Simulation summary

- InAl2BSb4 [R3m], (11-20) slab, 4.2 Å film: DFT-LDA electron affinity 4.00 eV
- stannous oxide (SnO) [Pmn21], ultrathin sheet, 3 layers: HSE06@PBE electron affinity 3.12 eV [observed: SnO (P4/nmm): electron affinity 3.8 eV (printed film about 4 nm thick, UPS)]
- 3R-MoSe2 [R3m], sheet, 4 layers: DFT (PBE) (remark: doubtful) electron affinity 4.16 eV
- Pb5S3Se2 [R-3m], (11-20) slab, 4.2 Å film: DFT (PBE) electron affinity 3.15 eV